Computed values

Q: What does r2SCAN+rVV10 give for AgAlCr4Te8 (F-43m)?
A: The NV (300 K) is 5.8e+19 per cm³, the valence-band separation Ev1 − Ev2 within the VBM spin channel is 0.00 eV and the magnitude of the VBM offset between spin channels is 0.00 eV.